Computed values

Within r2SCAN+U, Ba2MnTaO6 [I4/mmm, #139] (remark: Some of its fitted couplings may be false, so none of these values can be relied on) is found to have a Weiss constant θ of -47 K.